Calculated properties

At the DFT (LDA) level, a neutral Vac_S center in molybdenite (MoS2) (P63/mmc) ((0001)-oriented, in-plane biaxial strain of +2%, supercell size 24 atoms) shows a calculated E_gap (HOMO-LUMO) of 0.000 eV. According to PBE0@PBE, a neutral Vac_P center in orthorhombic P2SSi2 (Cmc21) (30-atom supercell) has a calculated E_gap (HOMO-LUMO) of 1.407 eV, a net spin magnetization integrated over the cell of 1 Bohr magnetons and a largest atomic spin magnetic moment of 0.177 Bohr magnetons.